DFT results

Q: What does PBEsol ΔSCF on r2SCAN+rVV10 geometries give for a surface Co atom (bonded to 9 Co, and to Se of the adsorbate; 0.1 Å above the adsorbate-free surface's top heavy atom; one of 3 alike) beside reacted H2Se (split into Se (on Co) and 2 × H (on Co)) on clean Co(0001) surface (coverage 1.19 per nm²) (remark: its lab check passed, but had no case like this; other products may be lower; about the mean of a spin-split line)?
A: The Co 2p3/2 BE shift from the substrate signal is -0.14 eV.